crystal; system; method; remark; activation energy for defect diffusion (charge +1, 100–400 °C) [eV]; log₁₀(D₀ / cm² s⁻¹) for charge state +1, 100–400 °C
interstitial hydrogen in low-density amorphous InGaZnO4 (5.53 g/cm³); 168-atom sample no. 2; DD-PBE0 + transition-state theory with r2SCAN prefactors; "a learned potential made the glass; the activation energy is too high, to judge by measurements; the highest saddle's energy is only estimated"; 1.36; -1.0